First-principles data

Within DFT-r2SCAN, Co7Ni (Fm-3m) (remark: doubtful: it includes the strain energy of another functional's geometry) is found to have a mixing energy relative to Ni and Co in the Fm-3m structure of 2.038 meV per atom.